First-principles data

PET-OMat-S (machine-learned potential) predicts that TiTa2Al9 (Fmmm) (+1.5% biaxial strain in the (001) plane) (remark: without LO-TO splitting) has a top optical phonon of 353 cm-1. DFT-PBEsol predicts that zinc-blende GaN (F-43m) (+0.8% biaxial strain in the (001) plane) has a static permittivity of 10.6. Experiment gives unstrained GaN (zincblende, F-43m) a static permittivity of 9.3.